DFT results

With HSE06, we obtain for Lu_Hf-Y_Hf in m-HfO₂ (charge -1, spin 1/2, about C1 symmetry, nucleus: Hf with 7 O at 2.04 to 2.26 Å, 3.91 Å from the atom with the most spin) (remark: this charge is never the stable one) a net spin on the atom (in its Voronoi cell) of -0.001 electrons and a net d spin on the atom (in its PAW sphere) of -0.001 electrons.

Calculations on P on C's site next to vanadium (V, which isn't a vacancy) on Si's site in 4H-SiC (P63mc) (4H polytype, charge 0, spin 1, on the quasi-cubic site of C and the quasi-cubic site of Si, about C3v symmetry, nucleus: Si with 4 C at 1.84 to 1.93 Å, 2.69 Å from the atom with the most spin, mean of 3 alike) with DD-PBE0 on HSE06 geometries yield a net spin on the atom (in its Voronoi cell) of 0.021 electrons.